Computed values

GeMoSe<sub>3</sub>Te [Pm]
functional: rev-vdW-DF2
mean density of states in a window of roughly ±0.2 eV centred on E<sub>F</sub>: 0.488 states/eV per atom

LaRhAl4Si2 [P4/mmm]
functional: PET-MAD-S 1.6 (machine-learned potential)
remark: without LO-TO splitting
highest Γ-point phonon frequency: 463 cm⁻¹

HfNbPt<sub>2</sub>S<sub>8</sub> [P2/m]
functional: rev-vdW-DF2
average distance from the Nb site to its 6 nearest neighbors: 2.490 Å

ordered Sn<sub>0.2</sub>Si<sub>0.8</sub> [Imm2]
functional: DFT-PBEsol
Debye temperature (elastic): 444.1 K

ordered Cd<sub>0.25</sub>Hg<sub>0.75</sub>S<sub>0.75</sub>Se<sub>0.25</sub> [R3m]
functional: DFT-r2SCAN
E<sub>form</sub>: -0.21 eV/atom

Y3Ni2Zn3 [P-62m], on the lattice of Y3Ni2Ag3
functional: DFT-r2SCAN
average nearest-neighbor distance: 2.824 Å
average distance from the Zn site to its 10 nearest neighbors: 3.031 Å

LuGaO<sub>3</sub> [Pm-3m]
functional: WC
electron effective mass: 0.48 m_0

D022 Pd<sub>3</sub>In, +1.5% uniaxial strain parallel to [100]
functional: PET-OMat-S (machine-learned potential)
E<sub>strain</sub>: 1.060 meV/atom
uniaxial stress (+ tensile, − compressive): 1.384 GPa

Sn<sub>2</sub>ZrPbO<sub>6</sub> [P4mm], at a pressure of 5 GPa
functional: HSE12
theoretical smallest direct gap: 3.609 eV

La<sub>2</sub>Fe<sub>2</sub>O<sub>3</sub>S<sub>2</sub> [I4/mmm], treated as non-magnetic
functional: DFT-PBEsol
volume: 14.1 Å3/atom

Fe<sub>7</sub>Co<sub>2</sub> [P-3m1]
functional: PBEsol+SOC
mean density of states in a window of roughly ±0.2 eV centred on E<sub>F</sub>: 0.670 states/eV per atom
maximum site-projected spin moment: 2.538 Bohr magnetons
highest atom-resolved orbital moment m<sub>L</sub> in absolute value: 0.075 Bohr magnetons

Fe<sub>4</sub>IrCoSi<sub>2</sub> [P-4m2]
functional: DFT-HSE06
magnetic moment: 1.50 μB per atom

Pd<sub>3</sub>Co [P6<sub>3</sub>/mmc]
functional: DFT-r2SCAN
magnetic moment: 0.79 μB per atom
observed: Pd3Co (phase not stated): saturation moment per atom = 0.85 μB (extrapolated to 0 K and infinite field, magnetic induction)

Hf<sub>2</sub>TaWCr<sub>8</sub> [P-4m2]
functional: AM05
E<sub>form</sub>: -0.07 eV/atom

Bi<sub>2</sub>AlS<sub>4</sub>I [C2/m]
functional: LDA (VWN)
theoretical bandgap energy: 1.29 eV

Ag<sub>2</sub>PbS<sub>3</sub> [Cc]
functional: PET-OMat-S (machine-learned potential)
volume: 26.0 Å3/atom

Lu<sub>2</sub>Co<sub>3</sub>NiSi<sub>4</sub> [Ibam], Ibam site ordering, fraction of unlike pairs = 25%
functional: DFT-PBEsol
volume: 13.8 Å3/atom

ScInAl2O6 [P-3m1]
functional: DFT-r2SCAN
theoretical bandgap energy: 3.62 eV

Hf4CrCN4 [I4mm]
functional: DFT-r2SCAN
cell parameter a: 3.190 Å
lattice constant c: 22.34 Å
ρ: 12.19 g/cm^3
average nearest-neighbor distance: 2.176 Å

HfZr<sub>2</sub>O [C2], at a pressure of 3 GPa
functional: MGGAC
mean density of states in a window of roughly ±0.2 eV centred on E<sub>F</sub>: 0.525 states/eV per atom

Mg2CdY3Cu3 [Amm2], -1.5% biaxial strain in the (001) plane
functional: DFT (LDA)
mean density of states in a window of roughly ±0.2 eV centred on E<sub>F</sub>: 0.807 states/eV per atom

Nb<sub>3</sub>SnS<sub>5</sub>Se<sub>3</sub> [P3m1], at a pressure of 0.5 GPa
functional: r2SCAN+rVV10
volumetric change: -1.376 %

Au3NbS2Se2 [Cmm2]
functional: DFT-HSE06
theoretical bandgap energy: 1.28 eV

ZrW<sub>2</sub>CrC<sub>4</sub> [R3m]
functional: DFT-r2SCAN
magnetic moment: 0.24 μB per atom